First-principles data

Calculations on an O atom (of a hydroxyl; neighbours In at 2.18 Å (which has 5 O), In at 2.26 Å (5 O), In at 2.28 Å (5 O); H at 0.999 Å; 1.0 Å from the defect) at interstitial H (charge +1; as a hydroxyl; nearest metals In at 2.5 Å, In at 2.5 Å, Zn at 2.6 Å, In at 2.7 Å and In at 2.7 Å) in reduced-density amorphous InGaZnO4 (ρ = 4.75 g cm⁻³) with r2SCAN ΔSCF (remark: a learned potential made the glass; without the cell's charged background, about 0.2 eV higher per unit of positive charge) yield a XPS chemical shift ΔE_b of the O 1s level relative to its mean in the defect-free film of 1.70 eV.